DFT results

Compound	Case	Theory	Remark	Result
CH$_{3}$OH* + Cl* -> CH$_{3}$O* + HCl* on Ir (111)	-	harmonic transition-state theory on RPBE//rev-vdW-DF2	-	log10 of the forward reaction rate per site in s⁻¹ at unit coverages and 200 °C 0.9; log10 of the forward reaction rate per site in s⁻¹ at unit coverages and 300 °C 3.1; log10 of the forward reaction rate per site in s⁻¹ at unit coverages and 400 °C 4.7; common logarithm of the rate constant of the back reaction in s⁻¹ per site, at 300 °C and unit coverages 12.4
reaction Ru(Me-amd)2(CO)2* + O* → Ru(Me-amd)(CO)2* + CH3NC(CH3)(O)NCH3* on Ru(0001)	Me-amd: N,N'-dimethylacetamidinate	harmonic transition-state theory on r2SCAN+rVV10//rev-vdW-DF2	the same calculation in rev-vdW-DF2 missed its lab check on barriers; only an estimate, as no saddle converged	log10 of the forward reaction rate per site in s⁻¹ at unit coverages and 200 °C 0.6; log10 of the forward reaction rate per site in s⁻¹ at unit coverages and 300 °C 2.9; log10 of the forward reaction rate per site in s⁻¹ at unit coverages and 400 °C 4.5; common logarithm of the rate constant of the back reaction in s⁻¹ per site, at 300 °C and unit coverages 0.3
loss of one O atom from adsorbed CH$_{3}$C(O)CC(CH$_{3}$)O to the surface, forming CH$_{3}$CCC(CH$_{3}$)O* and O*, on Al-terminated RuAl(100)	-	harmonic transition-state theory on RPBE//rev-vdW-DF2	-	log10 of the forward rate constant in s⁻¹ at 200 °C -2.0; log10 of the forward rate constant in s⁻¹ at 300 °C 0.5; log10 of the forward rate constant in s⁻¹ at 400 °C 2.3; common logarithm of the rate constant of the back reaction in s⁻¹ per site, at 300 °C and unit coverages 3.5
reaction Mo(Cp)* → Mo(cyclo[CCHCHCHCH])* + H* on Mo(321)	-	harmonic transition-state theory on r2SCAN+rVV10//rev-vdW-DF2	the same calculation in rev-vdW-DF2 missed its lab check on barriers	log10 of the forward rate constant in s⁻¹ at 200 °C 8.9; log10 of the forward rate constant in s⁻¹ at 300 °C 9.7; log10 of the forward rate constant in s⁻¹ at 400 °C 10.2; common logarithm of the rate constant of the back reaction in s⁻¹ per site, at 300 °C and unit coverages 3.6
H loss from CHNH* to give CNH* and H* on the Si-terminated (210) facet of TiSi (axis convention b < c < a)	-	harmonic transition-state theory on rev-vdW-DF2	this method missed its lab check on barriers	log10 of the forward rate constant in s⁻¹ at 200 °C 6.4; log10 of the forward rate constant in s⁻¹ at 300 °C 7.8; log10 of the forward rate constant in s⁻¹ at 400 °C 8.7; common logarithm of the rate constant of the back reaction in s⁻¹ per site, at 300 °C and unit coverages 9.8
SiH$_{3}$CH$_{3}$* → SiH$_{2}$CH$_{3}$* + H* on the Si-terminated C54-TiSi$_{2}$(111) surface	-	harmonic transition-state theory on optB88-vdW//rev-vdW-DF2	the same calculation in rev-vdW-DF2 missed its lab check on barriers; only an estimate, as no saddle converged	log10 of the forward rate constant in s⁻¹ at 200 °C 11.2; log10 of the forward rate constant in s⁻¹ at 300 °C 11.3; log10 of the forward rate constant in s⁻¹ at 400 °C 11.4; common logarithm of the rate constant of the back reaction in s⁻¹ per site, at 300 °C and unit coverages 9.1; log10 of the probability of reaction per surface impingement from the gas at 300 °C -1.0
Al(C$_{2}$H$_{5}$)$_{3}$ + ScI$_{3}$ → Al(C$_{2}$H$_{5}$)$_{3}$I + ScI$_{2}$ reaction with all species adsorbed on Al/Sc-terminated Al$_{3}$Sc(111)	-	harmonic transition-state theory on optB88-vdW//rev-vdW-DF2	the same calculation in rev-vdW-DF2 missed its lab check on barriers	log10 of the forward reaction rate per site in s⁻¹ at unit coverages and 200 °C -1.0; log10 of the forward reaction rate per site in s⁻¹ at unit coverages and 300 °C 1.5; log10 of the forward reaction rate per site in s⁻¹ at unit coverages and 400 °C 3.2; common logarithm of the rate constant of the back reaction in s⁻¹ per site, at 300 °C and unit coverages 10.0
reaction Ti(Cp)* → Ti* + (Cp)* on Al-terminated Al3Ti(110)	-	harmonic transition-state theory on r2SCAN+rVV10//rev-vdW-DF2	the same calculation in rev-vdW-DF2 missed its lab check on barriers	log10 of the forward rate constant in s⁻¹ at 200 °C -14.3; log10 of the forward rate constant in s⁻¹ at 300 °C -9.5; log10 of the forward rate constant in s⁻¹ at 400 °C -6.2; common logarithm of the rate constant of the back reaction in s⁻¹ per site, at 300 °C and unit coverages 9.2
CH$_{2}$C(O)CHC(CH$_{2}$)O* + O* -> CH$_{2}$C(O)CHC(CH)O* + OH* on Rh (211)	-	harmonic transition-state theory on rev-vdW-DF2	this method missed its lab check on barriers	log10 of the forward reaction rate per site in s⁻¹ at unit coverages and 200 °C -0.9; log10 of the forward reaction rate per site in s⁻¹ at unit coverages and 300 °C 1.4; log10 of the forward reaction rate per site in s⁻¹ at unit coverages and 400 °C 3.1; common logarithm of the rate constant of the back reaction in s⁻¹ per site, at 300 °C and unit coverages -0.4
I-transfer step from adsorbed BI$_{2}$ to the Cu(111) surface, BI$_{2}$* → BI* + I*	-	harmonic transition-state theory on r2SCAN+rVV10//rev-vdW-DF2	the same calculation in rev-vdW-DF2 missed its lab check on barriers; no saddle, as the path falls straight to the products	log10 of the forward rate constant in s⁻¹ at 200 °C 12.0; log10 of the forward rate constant in s⁻¹ at 300 °C 12.0; log10 of the forward rate constant in s⁻¹ at 400 °C 12.1; common logarithm of the rate constant of the back reaction in s⁻¹ per site, at 300 °C and unit coverages 5.9
loss of one N atom from adsorbed HCN to the surface, forming CH* and N*, on Al-terminated CuAl$_{2}$(001) (θ phase)	-	harmonic transition-state theory on rev-vdW-DF2	this method missed its lab check on barriers; the surface itself rearranges	log10 of the forward rate constant in s⁻¹ at 200 °C 3.1; log10 of the forward rate constant in s⁻¹ at 300 °C 4.9; log10 of the forward rate constant in s⁻¹ at 400 °C 6.2
reaction Co(tmeda)* → Co* + tmeda* on Si-terminated CoSi2(111)	tmeda: tetramethylethylenediamine	harmonic transition-state theory on optB88-vdW//rev-vdW-DF2	the same calculation in rev-vdW-DF2 missed its lab check on barriers	log10 of the forward rate constant in s⁻¹ at 200 °C 6.7; log10 of the forward rate constant in s⁻¹ at 300 °C 7.8; log10 of the forward rate constant in s⁻¹ at 400 °C 8.6; common logarithm of the rate constant of the back reaction in s⁻¹ per site, at 300 °C and unit coverages 9.5
the reaction Ni(CH3CH(CH3)NC(CH3)NC(CH3)CH3)* → Ni* + CH3CH(CH3)NC(CH3)NC(CH3)CH3* on Al/Ni-terminated NiAl(110)	-	harmonic transition-state theory on rev-vdW-DF2	this method missed its lab check on barriers	log10 of the forward rate constant in s⁻¹ at 200 °C 5.8; log10 of the forward rate constant in s⁻¹ at 300 °C 7.0; log10 of the forward rate constant in s⁻¹ at 400 °C 7.9; common logarithm of the rate constant of the back reaction in s⁻¹ per site, at 300 °C and unit coverages 9.5
dissociation of adsorbed AlH(CH$_{3}$)$_{2}$Br into adsorbed Al(CH$_{3}$)$_{2}$Br and an adsorbed H atom on Al-terminated γ-TiAl(110)	-	harmonic transition-state theory on rev-vdW-DF2	this method missed its lab check on barriers; a bond is so stretched that an adsorbate may be little more than its pieces; the saddle has no imaginary mode on a rigid slab	log10 of the forward rate constant in s⁻¹ at 200 °C 12.1; log10 of the forward rate constant in s⁻¹ at 300 °C 12.2; log10 of the forward rate constant in s⁻¹ at 400 °C 12.2
*Ta(NH$_{3}$)F$_{4}$ → *Ta(NH$_{2}$)(HF)F$_{3}$ on ε-TaN(10$\bar{1}$1) (N-terminated)	-	harmonic transition-state theory on optB88-vdW//rev-vdW-DF2	the same calculation in rev-vdW-DF2 missed its lab check on barriers; only an estimate, as no saddle converged	log10 of the forward rate constant in s⁻¹ at 200 °C -9.7; log10 of the forward rate constant in s⁻¹ at 300 °C -5.5; log10 of the forward rate constant in s⁻¹ at 400 °C -2.6; decadic logarithm of the backward rate coefficient in s⁻¹ at 300 °C 2.2
the reaction TiNBr3* → TiBr3* + N* on N/Ti-terminated TiN(100)	-	harmonic transition-state theory on RPBE//rev-vdW-DF2	the saddle has no imaginary mode on a rigid slab	log10 of the forward rate constant in s⁻¹ at 200 °C -14.5; log10 of the forward rate constant in s⁻¹ at 300 °C -9.7; log10 of the forward rate constant in s⁻¹ at 400 °C -6.4; common logarithm of the rate constant of the back reaction in s⁻¹ per site, at 300 °C and unit coverages 11.0
reaction AlCpCl* → Al(Cp)* + Cl* on Al/Co-terminated CoAl(110)	-	harmonic transition-state theory on r2SCAN+rVV10//rev-vdW-DF2	the same calculation in rev-vdW-DF2 missed its lab check on barriers; the slab's lower magnetic state isn't used	log10 of the forward rate constant in s⁻¹ at 200 °C 2.7; log10 of the forward rate constant in s⁻¹ at 300 °C 4.4; log10 of the forward rate constant in s⁻¹ at 400 °C 5.6; common logarithm of the rate constant of the back reaction in s⁻¹ per site, at 300 °C and unit coverages 7.3
dissociation step *CHCHCHCCH → *CHCHCHC + *CH on the (100) facet of CoSi terminated by both Co and Si	-	harmonic transition-state theory on rev-vdW-DF2	this method missed its lab check on barriers	log10 of the forward rate constant in s⁻¹ at 200 °C 0.3; log10 of the forward rate constant in s⁻¹ at 300 °C 2.6; log10 of the forward rate constant in s⁻¹ at 400 °C 4.3; common logarithm of the rate constant of the back reaction in s⁻¹ per site, at 300 °C and unit coverages 1.3
cyclo[C(CHCH$_{2}$)CHCHCHCH]* to cyclo[C(CCH$_{2}$)CHCHCHCH]* + H* over Ni-terminated δ-Ni$_{2}$Si(100) (axes b < a < c)	-	harmonic transition-state theory on optB88-vdW//rev-vdW-DF2	the same calculation in rev-vdW-DF2 missed its lab check on barriers	log10 of the forward rate constant in s⁻¹ at 200 °C 1.5; log10 of the forward rate constant in s⁻¹ at 300 °C 3.5; log10 of the forward rate constant in s⁻¹ at 400 °C 4.9; common logarithm of the rate constant of the back reaction in s⁻¹ per site, at 300 °C and unit coverages 11.4